SG4 run on ordered RbAuSe0.5Te0.5 (Amm2) (remark: doubtful: the cells may differ in a second way, such as a distortion that only some of them made, so their differences needn't come from the stated change) finished: computed E_g = 1.71 eV
HSE06 run on RbNa2TaSe4 (I-42m), (100) surface, 11.3 Å film finished: computed E_g^dir = 2.789 eV
PET-OMat-S (machine-learned potential) run on V4Mo2MnFe (Pmm2) finished: G_VRH = 83.96 GPa, Young's modulus E in the Hill approximation = 222.3 GPa, highest phonon frequency at q = 0 for the cell used in the calculation = 311.0 1/cm, energy relative to the composition-weighted average of V2MoMn and V2MoFe in their Pmma forms = -2.179 meV atom⁻¹, Hill-averaged Poisson ratio = 0.324, speed of sound (longitudinal, polycrystalline) = 6.367 km/s
HSEsol run on (11-20) AuSn2Sb surface (R3m), 4.1 Å film finished: computed E_g = 0.00 eV
PBEsol run on SrAu2Al2, (100) thin film, about 9 Å thick (on the ordered crystal's own axes), with In for the outermost Al finished: WF = 3.96 eV
PET-OMAD-S (machine-learned potential) run on Pd7CuAs2 (I4/mmm) finished: average volume per atom = 15.4 Å^3/atom
optPBE-vdW run on ordered Zr0.75Ti0.25Se2 (R-3m), In_Zr, 1 in 6 finished: energy of substitution = 3.72 eV
HSE06 run on Ba12AlZn2 (I4/m) finished: enthalpy of formation = -0.07 eV atom⁻¹
HISS run on Pd14PtAu18 (C2/m) finished: average DOS within approximately ±0.4 eV of the Fermi level = 0.343 states/eV per atom
PBEsol run on (110) Ti2Fe surface (I4/mmm), 10.4 Å film finished: computed E_g = 0.00 eV
HSE06 run on TaMoSe2Te2 (P3m1) finished: average DOS within approximately ±0.4 eV of the Fermi level = 0.205 states/eV per atom, spin polarization near the Fermi level = -28.37 %
HSE06 run on (001) Sc3Hf2N4 surface (C2/m), 13.4 Å film finished: computed E_g = 0.00 eV
HSE06 run on (11-20) Sc2In2S surface (R-3m), 8.7 Å film finished: average DOS within approximately ±0.2 eV of the Fermi level = 0.531 states/eV per atom
WC run on MgHoSn (I4/mmm) finished: net magnetization = 1.22 Bohr magnetons per atom
r2SCAN run on Hf3Rh2In3 (P31m), Zn substituting for In, 1 in 18 finished: lattice parameter along the a axis = 7.418 Å, length of lattice vector c = 3.273 Å, average nearest-neighbor distance at the 12-coordinate dopant site = 3.044 Å, atomic volume change ΔΩ/Ω_0 = -0.540 %
HSE03 run on Nb4MoSi3 (C2/c), neutral Nb_Mo, 32-atom cell finished: average DOS within approximately ±0.4 eV of the Fermi level = 0.479 states/eV per atom